Computed values

According to r2SCAN+rVV10, the etch step (*O)SiF3 + H2(g) → *OH + SiHF3(g) (H2 breaking the last Si-O back bond; once the site has reacted with 2 HF) on α-cristobalite SiO2 cut along the (101) plane and hydroxylated to 4.9 Q³ Si–OH groups per nm² (1.63 nm² cell) has a Si-H distance at the transition state (a bond that the reaction forms) of 1.65 Å, a O-H distance at the transition state (a bond that the reaction forms) of 1.22 Å, a TS bond distance of the H–H bond cleaved in the reaction of 1.03 angstrom, a scissile Si–O bond length in the transition structure of 1.93 angstrom and a ν_imag(TS) (lower bound) of 1106 cm⁻¹.
According to B2GP-PLYP-D3(BJ)//ωB97X-D3(BJ), the gas-phase dissociative electron attachment e⁻ + TeMe(SH) → Te(SH) + CH3⁻ (remark: not checked against measurements) has a thermochemical threshold at 0 K of 2.17 eV.
According to HISS, a regular Si-O bond near the interface of HfO2/SiO2 on Si(001) (1.7 Å into the amorphous SiO2 from interface 1, the upper (001) face of Si against SiO2, total charge 0, reaction: among the atoms of Si-O + H2O, a step that breaks Hf-O and O-H and forms O-H and Si-O) (remark: one path at one site in one model; a more direct path may be much lower; an end point may not be fully relaxed; not checked against measurements) has an energy of the transition state with respect to the neutral site plus free H2O of 1.60 eV.
According to GGA-PBEsol, the fcc Rh(111) / 4 atomic planes of bcc Mo(110) / fcc Rh(111) junction (listed from the bottom up, matched at 6:5:6 surface cells, strained by up to 3%, each crystal's close-packed rows turned from the last one's by 19° then 19°, the two leads twinned) (remark: the same calculation in r2SCAN missed its lab check; an idealized interface; a lower structure may exist) has a work of adhesion between the Mo and the upper Rh of 5.12 J m⁻².
At the r2SCAN-D4//ωB97X-D3(BJ) level, gaseous MnI(CO) (name: carbonyliodomanganese) (remark: not checked against measurements) shows an IE_v of 7.58 eV, an adiabatic IE of 7.34 eV and an electron affinity E(optimized neutral) − E(optimized anion) of 1.62 eV.
At the r2SCAN+rVV10 level, the band of the N-H stretch of hydrogen-bonded NH2 bonded to Si (one mode per cell) at the reacting site after the step N-H* + Hf(NMe2)4 → N-Hf(NMe2)3* + HNMe2 on (0001) surface of β-Si3N4 bearing 6.0 NH2 and 6.0 NH per square nanometer (1.5 nm² cell) (remark: the product may have lower forms) shows an average interatomic distance in the bonds that stretch of 1.019 angstrom, a longitudinal interatomic force constant (Cartesian IFC) of the bond of 38.5 eV/Å² and a H···N hydrogen bond distance of 2.14 angstrom.
At the transition-state theory on ωB97M-V//PBE0-D3(BJ) level, the gas-phase reaction AlMe2(iPr) → AlHMe2 + propene (remark: not checked against measurements) shows a log10(k∞/s⁻¹) at 200 °C of -2.0, a log10(k∞/s⁻¹) at 300 °C of 0.6 and a log10(k∞/s⁻¹) at 400 °C of 2.4.
According to HSE, Rh at the Zr position in m-ZrO2 (net spin 2 μB at charge +1 and 1 μB at charge 0) (remark: such values missed their lab check) has an energy released on relaxing charge state +1 from the equilibrium geometry of charge state 0 to its own of 0.77 eV, a SHR in charge state +1, from the geometry of charge state 0 of 18, an accepting-mode phonon energy ħΩ for charge state +1, along the +1/0 configuration coordinate of 34 meV, an energy released on relaxing charge state 0 from the equilibrium geometry of charge state +1 to its own of 0.89 eV, a SHR in charge state 0, from the geometry of charge state +1 of 21 and an accepting-mode phonon energy ħΩ for charge state 0, along the +1/0 configuration coordinate of 35 meV.
According to RPBE//r2SCAN+rVV10, the reaction 1/2 O2(g) → O(surface) on clean TiN(100) surface after uptake of 22.4 O atoms/nm² (0.71 nm² cell) (remark: not checked against measurements; a rebuilt layer, which a real surface needn't reach; the slab may be too thin) has an avg. reaction energy, zero to current coverage of -2.57 eV and a coverage-averaged reaction energy, 16.8 nm⁻² → this coverage of -1.64 eV.
At the RPBE ΔSCF on r2SCAN+rVV10 geometries level, an N atom (bonded to 2 C and Sn, and to Mo of the surface; one of 2 alike) of intact adsorbed Sn(NMe2)4 on clean Mo(110) (coverage 0.89 per nm²) (remark: its lab check passed, but had no case like this; at best metastable, as a reacted form is lower) shows a N 1s BE (vs. EF, one-point calibration to experiment) of 398.07 eV.
At the ωB97M-V//ωB97X-D3(BJ) level, gaseous Si2H6 (name: disilane) shows a proportion of Si 3p character in the vertically ionised molecular orbital of 69 %, a proportion of H 1s character in the vertically ionised molecular orbital of 24 %, a residual weight of the vertically ionized orbital after projecting out the occupied free-atom shells of 6 % and a root-mean-square (RMS) radius of the orbital from which the electron is removed in vertical ionization of 1.8 angstrom.
At the DD-r2SCAN level, Ir at the Al position in corundum (Al2O3) (net spin 1 μB at charge -1 and 2 μB at charge -2) (remark: one charge is never the lowest (negative U); the spin is unsure; such barriers missed their lab check, and real ones can be far lower) shows a classical electron-capture energy barrier from the crossing of the configuration-coordinate curves, initial charge -1 of 0.00 eV and an Eb (Marcus), electron capture, q = -1 of 0.00 eV.
According to HSE06 on r2SCAN+rVV10 geometries, polar Pca2₁ orthorhombic Hf0.5Zr0.5O2 ((001) film at -1% biaxial strain, one quasi-random Hf16Zr16O64 cell, uniform polarization reversal through the tetragonal structure) (remark: not checked against measurements) has an activation barrier for ferroelectric switching of 61.3 meV per formula unit.
At the LDA on r2SCAN+rVV10 geometries level, a free-standing (001) film of 4 cation layers cut from polar orthorhombic (Pca21) Hf0.5Zr0.5O2 (polar axis c, Hf and Zr in alternate planes, with 2 H2O taken up on each face per 26 Å² cell, faces named by its polarization as cut) (remark: not checked against measurements) shows an energy of the uncleaved crystal above the bulk monoclinic phase (space group P21/c) of 43.9 meV per cation.
According to HSE, As on N's site in wurtzite AlN [P63mc] (in its lowest form at each charge) (remark: not checked against measurements) has a min eig(Pij), elastic dipole tensor, q = +1, EF − E_VBM = 0 (positive for expansion) of 20.8 eV, an intermediate principal value of the elastic dipole tensor (positive = expansive) for charge state +1, Fermi level at the VBM of 22.3 eV and a maximum eigenvalue of the elastic dipole tensor Pij for q = +1 and EF = E_VBM (positive = expansive) of 22.3 eV.
At the ωB97M-V//ωB97X-D3(BJ) level, the gas-phase reaction HfCpCl3 + Si(OH)3(Si(OH)3) → Hf(Si(OH)3)CpCl2 + SiCl(OH)3 (second reactant: a molecular model of an oxygen vacancy, which is an Si-Si bond; surface modeled: silica) (remark: not checked against measurements; the saddle lies below the separated products; another of the model's groups binds in the highest saddle, which may lie too low; a far lower saddle may exist) shows an enthalpy barrier at 298 K with respect to the free reactants on the singlet potential energy surface of 28.7 kJ mol⁻¹.